DFT results

orthorhombic Br3 Cs3 Cu1 Fr1 (Amm2, #38)
functional: r2SCAN meta-GGA
mixing energy relative to Fr4CuBr3 and Cs4CuBr3 in the Cmmm structure: -0.131 meV/atom